DFT results

PBEsol ΔSCF on r²SCAN+rVV10 geometries gives a C atom (bonded to 3 H and Ga, and to Hf of the surface) of intact adsorbed GaMe3 on am-HfO<sub>2</sub> with a surface F concentration of 6.7 at./nm² (areal coverage of 0.84 per square nanometer) (remark: its lab check passed, but had no case like this; one small patch, and a learned potential made the glass; the surface is metastable, as it has a lower form) a core-level C 1s binding energy (from the vacuum level of the adsorbate-free surface, calibrated to one measured line) of 289.40 eV.
r²SCAN ΔSCF on r²SCAN+rVV10 geometries predicts that a C atom (in a molecule with no bond to the surface; bonded to H, 2 C and Ru; one of 8 alike) of intact adsorbed Ru(EtCp)2 on amorphous Si<sub>3</sub>N<sub>4</sub> bearing 4.3 NH<sub>2</sub> groups and 4.3 NH groups per square nanometer (areal coverage of 0.86 per square nanometer) (remark: its lab check passed, but had no case like this; one small patch, and a learned potential made the glass; the surface is metastable, as it has a lower form) has a core-level C 1s binding energy (from the vacuum level of the adsorbate-free surface, calibrated to one measured line) of 288.92 eV.
r²SCAN ΔSCF on r²SCAN+rVV10 geometries gives a C atom (in C5H9N2, which has no bond to the surface; bonded to H and 2 N) of reacted 1,3-dimethylimidazol-2-ylidene (turned into C5H9N2 (with H from the slab, with no bond to the surface)) on amorphous SiO<sub>2</sub> terminated with 2.1 OSiMe3 and 2.1 OH per nm² (areal coverage of 0.69 per square nanometer) (remark: its lab check passed, but had no case like this; one small patch, and a learned potential made the glass; the surface is metastable, as it has a lower form; other products may be lower) a core-level C 1s binding energy (from the vacuum level of the adsorbate-free surface, calibrated to one measured line) of 292.28 eV.
HSE06 ΔSCF on r²SCAN+rVV10 geometries predicts that a C atom (bonded to 2 H, N and C; one of 6 alike) of intact adsorbed Ta(NtBu)(NEt2)3 on amorphous Al2O3 with 7.2 OH per nm² (coverage 0.45 per nm²) (remark: its lab check passed, but had no case like this; one small patch, and a learned potential made the glass; the surface is metastable, as it has a lower form; at best metastable, as a reacted form is lower) has a core-level C 1s binding energy (from the vacuum level of the adsorbate-free surface, calibrated to one measured line) of 290.02 eV.